DFT-r2SCAN predicts that Ti6In2N in P4/mmm has an E_f of -0.6 eV atom⁻¹.
DFT-r2SCAN predicts that Al1 Be1 La3 S7 in P63 has an E_f of -2.1 eV atom⁻¹.
DFT-HSE06 gives Mg6 O8 Si1 in Fm-3m an E_f of -2.8 eV atom⁻¹.
DFT-r2SCAN predicts that In1 Mg1 Tm1 in P-62m has an E_f of -0.5 eV atom⁻¹.